InNb6V (Pm-3, cubic); WC; near-Fermi-level density of states (DOS, window half-width ≈ 0.2 eV) 1.054 states/eV per atom